Calculated properties

Q: What does HSE06 give for alumotantite (AlO4Ta)?
A: The computed electronic band gap is 4.99 eV.